Within DFT-r2SCAN, IrAuZn₂ (space group P4/mmm) is found to have a mean Bader basin volume (Ir) of 18.3 Å³, a mean Bader basin volume (Au) of 19.1 Å³ and a mean Bader basin volume (Zn) of 10.2 Å³.